DFT results

Crystal & Symmetry & Case & Theory & Net spin moment of the cell [μB] & Largest spin moment on one atom [μB] \\
\hline
Al2CS & Cm & neutral Al vacancy (4-fold site), under -1.6% of biaxial strain in the (11-20) plane (on the ordered crystal's own axes), 32-atom cell & LDA & 0.925 & 0.323 \\